Computed values

[GGA-PBEsol] wurtzite InP, +2% biaxial strain in the (0001) plane: energy relative to the unstrained cell = 7.994 meV/atom, mean in-plane stress, positive in tension = 2.685 GPa